DFT results

r²SCAN+rVV10 run on H8P4Si (P21/c) finished: hole effective mass along b = 1.8 m0, hole effective mass at 2 degrees from the crystallographic a direction = 4.1 m0, valence-band hole effective mass at an angle of 2° to the reciprocal axis c* = 15 m0
r²SCAN+rVV10 run on Rb3HPo (Pm-3m) finished: electron DOS effective mass = 0.31 m0, conduction-band effective DOS at 300 K = 4.4e+18 cm^-3, ΔE to next CB = 0.56 eV, effective hole mass = 1.2 m0, effective hole mass for density of states calculations = 2.8 m0, effective density of states for holes at T = 300 K = 1.2e+20 cm^-3
r2SCAN run on tantalum molybdenum silicide (Ta2MoSi2) (P4/mbm) finished: interband ε_2 at 3 eV = 18, interband ε_2 at 5 eV = 9.9
r2SCAN run on Ga12Al6Ge (R-3) finished: colour parameter L* = 92, CIE 1976 a* coordinate = 1, color parameter b* = 2, CIELAB chroma = 2
r2SCAN run on Mg4Rh3Cu intermetallic (I4/mmm) finished: V/N = 14.8 Å³ per atom
r²SCAN shifted to the HSE06 gap run on LaAsO4 (I41/a) finished: long-wavelength refractive index = 1.87, high-frequency relative permittivity = 3.49, refractive index at a wavelength of 589 nm = 1.89, Δn(λ → ∞) = 0.010, double refraction for 589 nm light = 0.011, Abbe's number = 53
r2SCAN run on HfTi2Rh (Immm) finished: average Bader charge of Hf = 0.79 e, average Bader charge of Ti = 0.70 e, average Bader charge of Rh = -2.19 e
r2SCAN run on NbMn3 intermetallic (R-3m) finished: n(Nb 4d) per atom summed over filled states = 4.4, occupied Nb 4d band centre relative to E_F = -2.03 eV, n(Mn 3d) per atom summed over filled states = 5.7, occupied Mn 3d band centre relative to E_F = -2.97 eV
r²SCAN+rVV10 run on PuHCl4 (P-1) finished: closest H–Cl contact distance = 1.32 Å, closest Pu–Cl contact distance = 2.69 Å
r²SCAN+rVV10 run on Ba4PdSI2 (P2/m) finished: average Bader charge of Ba = 1.26 e, average Bader charge of Pd = -1.79 e, average Bader charge of S = -1.53 e, average Bader charge of I = -0.87 e
r2SCAN run on Mg2Pd2Pt4B (I4/mmm) finished: interband ε_2 at 0.5 eV = 45, interband ε_2 at 0.75 eV = 42, interband ε_2 at 1 eV = 30, interband ε_2 at 1.25 eV = 29, interband ε_2 at 1.5 eV = 40, interband ε_2 at 2 eV = 28
r²SCAN+rVV10 run on C14H12BrNO2 (Pc) finished: n(C 2p) per atom summed over filled states = 2.7, VBM-referenced center of mass of the occupied C 2p partial DOS = -5.46 eV, n(H 1s) per atom summed over filled states = 0.6, VBM-referenced center of mass of the occupied H 1s partial DOS = -6.31 eV, n(O 2p) per atom summed over filled states = 4.4, VBM-referenced center of mass of the occupied O 2p partial DOS = -5.04 eV